DFT results

| compound | space group | case | experimental value | functional | remark | result |
|---|---|---|---|---|---|---|
| Ag2HgGeTe4 | I-42m | - | - | mBJ | doubtful: the gap is so narrow that the bands may be crossed or inverted | theoretical band gap 0.12 eV |
| Al3GaN2P2 | #35 | - | - | HSE06 hybrid DFT | - | bulk modulus 129 GPa |
| CuHg2AlS4 | #82 | - | - | HSE06 hybrid DFT | doubtful: it includes the strain energy of another functional's geometry | formation energy -0.61 eV per atom |
| Cd2HgS2Te | #156 | - | - | DFT (PBEsol) | - | lowest optical phonon at the zone centre (negative if imaginary) 21.29 cm⁻¹ |
| ScHgZnAl | F-43m | - | - | PBEsol+SOC | - | bulk modulus 89 GPa |
| Ca2Rh3As | #166 | (0001) plane strained biaxially by -0.5% | - | PET-OMAD-S (machine-learned potential) | - | energy relative to the unstrained cell 0.595 meV/atom; mean in-plane stress, positive in tension -1.117 GPa |
| ThTeF2 | #59 | ε_[001] = -2.4%, uniaxial | - | HSE06 hybrid DFT | - | longest distance from Te to its first shell of neighbours 3.737 Å; mean transverse strain 0.791 % |
| Sc3SnO | #221 | - | - | PET-OMAD-S (machine-learned potential) | - | longitudinal speed of sound in a polycrystal 5.548 km/s; transverse speed of sound in a polycrystal 2.964 km/s; elastic Debye temperature 384.7 K |
| In4BP5 | #160 | - | - | PET-OMat-S (machine-learned potential) | - | elastic constant C44 29.70 GPa; Poisson's ratio (Hill average) 0.347; Vickers hardness (empirical estimate) 3.316 GPa; longitudinal speed of sound in a polycrystal 4.609 km/s; transverse speed of sound in a polycrystal 2.230 km/s; elastic Debye temperature 260.5 K |
| InBiO4 | #13 | - | - | HISS | - | theoretical smallest direct gap 2.403 eV |
| Cd4SSeTe2 | R-3m | at 1.5 GPa | - | PET-MAD-S 1.6 (machine-learned potential) | - | lowest optical phonon at the zone centre (negative if imaginary) 41.77 cm⁻¹ |
| PdMnO2 | #166 | keeping the PdCoO2 lattice | - | PBEsol+SOC | - | theoretical band gap 0.00 eV |
| GaTe | R3m | - | GaTe (monoclinic, C2/m): density 5.44 g/cm³ | r2SCAN+D3(BJ) | - | density 5.402 g/cm³; mean distance to the nearest neighbour 2.545 Å; lattice constant a 4.070 Å; lattice constant c 25.37 Å; mean distance from the Te site to its 3 nearest neighbours 2.665 Å |
| RbTaS3 | #38 | - | - | MACE-MPA-0+D3(BJ) (machine-learned potential) | - | volume 23.2 Å³ per atom |
| AgSiF6 | #2 | - | - | DFT (PBEsol) | - | mean distance to the nearest neighbour 1.750 Å; lattice constant a 4.856 Å; lattice constant c 5.231 Å; mean distance from the Si site to its 6 nearest neighbours 1.704 Å |
| K4H3F | #139 | under an applied pressure of 1.5 GPa | - | DFT (PBEsol) | - | static dielectric constant 6.6 |
| MgIr2Al3 | #123 | - | - | r2SCAN meta-GGA | - | density of states within about 0.2 eV of the Fermi level 0.273 states/eV per atom; Drude plasma energy (mean over directions) 5.432 eV; Drude plasma energy (in the basal plane) 4.987 eV; Drude plasma energy (along c) 6.228 eV; resistivity times mean free path, ρλ (mean over directions) 13.95 10⁻¹⁶ Ω m²; resistivity times mean free path, ρλ (in the basal plane) 15.82 10⁻¹⁶ Ω m² |
| Al7P2As4Sb | #160 | - | - | PET-OMAD-S (machine-learned potential) | - | shear modulus (Hill average) 34.39 GPa; Young's modulus (Hill average) 88.29 GPa; elastic constant C11 118.3 GPa; elastic constant C12 46.35 GPa; elastic constant C13 37.37 GPa; elastic constant C33 133.3 GPa |
| In2Ga2AlAs5 | #44 | - | - | HISS | - | theoretical band gap 1.35 eV |
| LiCd2Ti6C3 | #8 | - | - | DFT (PBEsol) | - | formation energy -0.55 eV per atom |
| AgCuAl2 | R3m | - | - | PET-OMat-S (machine-learned potential) | - | volume 15.2 Å³ per atom |
| Co5Pd | #164 | - | - | r2SCAN meta-GGA | without LO-TO splitting | highest zone-center phonon frequency 276 cm⁻¹ |
| Ti3PbB | #221 | keeping the Ti3GaB lattice | - | LAK | - | density of states within about 0.2 eV of the Fermi level 0.634 states/eV per atom; largest spin moment on one atom 0.000 μB |
| PtAlO2 | #166 | - | - | HSE06 hybrid DFT | without LO-TO splitting | highest zone-center phonon frequency 813 cm⁻¹ |
| GaAl3P3As | #25 | - | - | HSEsol | - | theoretical smallest direct gap 2.126 eV |
| SnCSi6 | Pmm2 | - | - | LDA+SOC | - | density of states within about 0.4 eV of the Fermi level 0.125 states/eV per atom |
| ReCrB2 | #38 | - | - | HSE06 hybrid DFT | - | transverse speed of sound in a polycrystal 4.071 km/s; elastic Debye temperature 648.4 K |
| MnPt4 | #87 | - | - | SevenNet-l3i5 (machine-learned potential) | not the ground state; without LO-TO splitting | highest zone-center phonon frequency 210 cm⁻¹ |
| SrCaBi3 | #15 | - | - | DFT (PBEsol) | - | formation energy -0.69 eV per atom |
| HfNi2Cu | #139 | - | - | LAK | - | volume 13.6 Å³ per atom |
| TiMo2Si2C5 | R3m | -1% biaxial strain in the (0001) plane | - | r2SCAN meta-GGA | without LO-TO splitting | highest zone-center phonon frequency 793 cm⁻¹ |
| Na3Sr3AsSb2 | #189 | - | - | vdW-DF2 | - | volume 32.2 Å³ per atom |